| Compound | Case | Method | Remark | Thermochemical reaction threshold ΔE(0 K) [eV] |
|---|---|---|---|---|
| the gas-phase ion-pair formation e⁻ + SiCl3(SH) → SiCl3⁺ + SH⁻ + e⁻ | - | B2GP-PLYP-D3(BJ)//ωB97X-D3(BJ) | not checked against measurements | 9.40 |
| the gas-phase dissociative electron attachment e⁻ + TaOF3 → TaF3⁻ + O | - | r²SCAN-D4//ωB97X-D3(BJ) | not checked against measurements | 7.48 |
| SnI⁻ formation by electron attachment to gas-phase SnClI with loss of a neutral chlorine atom | - | PBE0-D3(BJ)//ωB97X-D3(BJ) | not checked against measurements | 2.29 |
| gas-phase electron-impact dissociative ionization Ca(O2CH)2 + e⁻ → O2CH⁺ (rearranged) + Ca(O2CH) + 2e⁻ | - | B2GP-PLYP-D3(BJ)//ωB97X-D3(BJ) | not checked against measurements | 13.26 |
| gas-phase dissociative ionization e⁻ + SiMe(OMe) → Si(OMe) + CH3⁺ + 2 e⁻ | - | B2GP-PLYP-D3(BJ)//ωB97X-D3(BJ) | not checked against measurements | 12.84 |
| the gas-phase dissociative ionization e⁻ + SnMe2(tBu) → SnMe2 + tBu⁺ + 2 e⁻ | - | ωB97M-V//ωB97X-D3(BJ) | not checked against measurements | 7.89 |
| gas-phase dissociative ionization e⁻ + iPr → CMe2 + H⁺ + 2 e⁻ | parent molecule: isopropyl radical | ωB97M-V//ωB97X-D3(BJ) | not checked against measurements; a ground state's spin is unsure | 17.75 |
| the gas-phase dissociative electron attachment e⁻ + Rh(hfac)(CO) → Rh(CO) + hfac⁻ | hfac: hexafluoroacetylacetonato | PBE0-D3(BJ)//ωB97X-D3(BJ) | not checked against measurements | -0.31 |
| the gas-phase dissociative electron attachment e⁻ + Si(nBu)Cl3 → Si(nBu)Cl2⁻ + Cl | - | B2GP-PLYP-D3(BJ)//ωB97X-D3(BJ) | not checked against measurements | 2.59 |
| the gas-phase dissociative ionization e⁻ + BCl(OtBu) → B(OtBu)⁺ (as loosely held pieces) + Cl + 2 e⁻ | - | ωB97M-V//ωB97X-D3(BJ) | not checked against measurements | 11.25 |
| CH2⁻ formation by electron attachment to gas-phase CH2Br with loss of a neutral bromine atom | - | CCSD(T)//ωB97X-D3(BJ) | not checked against measurements | 2.70 |
| CuF⁻ formation by electron attachment to gas-phase CuHF with loss of a neutral hydrogen atom | - | r²SCAN-D4//ωB97X-D3(BJ) | not checked against measurements | 0.61 |